Calculated properties

We ran r2SCAN on tetragonal CaCdF₄ in P4/mmm and found that its density is 4.78 g/cm³, its energy above competing phases is 2 meV/atom and its cohesive energy is 4.48 eV/atom.
When Rh2CoSb in I4/mmm is calculated with r2SCAN, the density is 11.02 g/cm³, the energy above competing phases is 37 meV/atom, the cohesive energy is 4.78 eV/atom and the states at Fermi level is 0.30 per eV per atom.
We ran r2SCAN on hexagonal LiCN in P6₃mc and found that its density is 1.28 g/cm³, its energy above competing phases is 322 meV/atom and its cohesive energy is 4.98 eV/atom. In experiments on LiCN (Pnma), the density is 1.075 g/cm³ (298 K).
We ran r²SCAN+U on rhombohedral Be₂V₃F₁₃ in R-3m and found that its density is 1.93 g/cm³ and its energy above competing phases is 29 meV/atom.
We ran r2SCAN on tetragonal K₂MgSi₂O₆ in I-42m and found that its density is 2.65 g/cm³ and its cohesive energy is 5.46 eV/atom.
We ran r2SCAN on cubic Co₃O₄ and found that its density is 6.14 g/cm³, its energy above competing phases is -98 meV/atom and its cohesive energy is 5.01 eV/atom. As measured, it has a density of 6.07 g/cm³ (spinel) and a cohesive energy of 3162 kJ/mol (298.15 K, atomisation enthalpy at 298 K).
We ran PBE on hexagonal ZrIr₃B₂ in P6/mmm and found that its density is 14.57 g/cm³, its energy above competing phases is 70 meV/atom, its cohesive energy is 7.37 eV/atom and its states at Fermi level is 0.37 per eV per atom.
When YFe2O4 in C2/m is calculated with r²SCAN+U, the density is 4.97 g/cm³ and the energy above competing phases is 40 meV/atom.
When Ni3TeO6-type Mn₂FeWO₆ is calculated with r2SCAN, the density is 6.72 g/cm³, the energy above competing phases is 78 meV/atom and the cohesive energy is 5.59 eV/atom.
We ran PBE on tetragonal MgZrSb in P4/nmm and found that its density is 5.59 g/cm³, its energy above competing phases is -63 meV/atom, its cohesive energy is 4.01 eV/atom and its states at Fermi level is 0.25 per eV per atom.
When cubic Cu₃N is calculated with r2SCAN, the density is 6.26 g/cm³, the energy above competing phases is 242 meV/atom and the cohesive energy is 3.88 eV/atom. As measured, Cu3N (Pm-3m) has a density of 5.84 g/cm³ (298 K).
We ran r2SCAN on tetragonal YbSb₂O₄Br in P4/mmm and found that its density is 7.24 g/cm³, its energy above competing phases is -31 meV/atom, its cohesive energy is 4.49 eV/atom and its states at Fermi level is 0.17 per eV per atom.
We ran r²SCAN+rVV10 on tetragonal YCr₂Si₂ in I4/mmm and found that its density is 4.92 g/cm³, its energy above competing phases is -76 meV/atom, its cohesive energy is 4.87 eV/atom and its states at Fermi level is 0.43 per eV per atom.
We ran r²SCAN+rVV10 on K3Ac2Te4I in P21/m and found that its density is 4.07 g/cm³ and its cohesive energy is 3.85 eV/atom.
We ran r2SCAN on BaFeO4 in I41/a and found that its density is 4.61 g/cm³, its energy above competing phases is 29 meV/atom and its cohesive energy is 4.87 eV/atom.
When trigonal TiBr in P-3m1 is calculated with rev-vdW-DF2, the density is 5.01 g/cm³, the energy above competing phases is 133 meV/atom and the states at Fermi level is 0.80 per eV per atom.
When orthorhombic KBOS in Ima2 is calculated with r²SCAN+rVV10, the density is 1.97 g/cm³ and the cohesive energy is 5.02 eV/atom.
We ran r2SCAN on Li2Pt3S4 in Immm and found that its density is 7.84 g/cm³, its energy above competing phases is 47 meV/atom and its cohesive energy is 4.38 eV/atom.
We ran r2SCAN on orthorhombic Ba₂IrSi₅ in Amm2 and found that its density is 5.84 g/cm³, its energy above competing phases is 75 meV/atom, its cohesive energy is 4.80 eV/atom and its states at Fermi level is 0.37 per eV per atom.
When monoclinic Ni₂Si in C2/m (no spin) is calculated with r2SCAN, the density is 7.55 g/cm³, the cohesive energy is 5.16 eV/atom and the states at Fermi level is 0.48 per eV per atom. When Ni2Si (orthorhombic, Pnma) is measured, the density is 7.4 g/cm³ (298 K).
We ran rev-vdW-DF2 on tetragonal Zr₂CuH₂ in I4/mmm and found that its density is 6.63 g/cm³, its energy above competing phases is 38 meV/atom and its states at Fermi level is 0.78 per eV per atom.
When NbCI in Pmmn is calculated with r²SCAN+rVV10, the density is 5.59 g/cm³, the cohesive energy is 5.62 eV/atom and the states at Fermi level is 0.01 per eV per atom.
When monoclinic Fe₃Se₄ in C2/m is calculated with r2SCAN, the density is 5.69 g/cm³, the cohesive energy is 3.77 eV/atom and the states at Fermi level is 0.43 per eV per atom. Experiment gives it a density of 6.52 g/cm³ (monoclinic, pseudo NiAs type, powder, 293 K, X-ray density from cell, neutron diffraction).
We ran r2SCAN on NaCuNb2O6 in R3 and found that its density is 5.34 g/cm³, its energy above competing phases is 74 meV/atom and its cohesive energy is 5.88 eV/atom.
When SrPtSn3 in I4mm is calculated with PBE, the density is 7.85 g/cm³, the energy above competing phases is -19 meV/atom, the cohesive energy is 3.93 eV/atom and the states at Fermi level is 0.36 per eV per atom.
We ran PBE on ZnIn2S4 in Cmcm and found that its density is 4.80 g/cm³, its energy above competing phases is 204 meV/atom and its cohesive energy is 3.00 eV/atom. As measured, ZnIn2S4 ((III)a layered polytype, R3m) has a density of 4.42 g/cm³.
We ran r2SCAN on TlCd2GaTe4 in Ama2 and found that its density is 6.03 g/cm³, its energy above competing phases is 58 meV/atom and its cohesive energy is 2.47 eV/atom.
When hexagonal RaV₂F₆ in P6₃/mmc is calculated with r²SCAN+U, the density is 5.05 g/cm³ and the energy above competing phases is 62 meV/atom.
When LaGd2Fe in Pnma is calculated with PBE, the density is 7.70 g/cm³, the energy above competing phases is 35 meV/atom, the cohesive energy is 4.12 eV/atom and the states at Fermi level is 1.14 per eV per atom.
When hexagonal Sn₆SiO₈ in P6₃mc is calculated with r2SCAN, the density is 5.24 g/cm³, the energy above competing phases is 45 meV/atom and the cohesive energy is 4.81 eV/atom.
We ran r2SCAN on xenotime TmPO₄ and found that its density is 6.37 g/cm³ and its energy above competing phases is -187 meV/atom.
When cubic TiO₂ in Fd-3m is calculated with r2SCAN, the density is 3.63 g/cm³, the energy above competing phases is 198 meV/atom and the cohesive energy is 6.58 eV/atom. Experimentally, TiO2 (phase not stated) has a cohesive energy of 456 kcal/mol (total bonding energy per mole of formula units). Experimentally, TiO2 (rutile, P42/mnm) has a density of 4.25 g/cm³.